With r²SCAN, we obtain for N diffusion along the Σ5 (001) twist grain boundary in bcc Mo (remark: this method missed its lab check) a segregation energy from the Mo lattice interior, most stable bulk site as reference (negative = stable segregation) of -2.69 eV.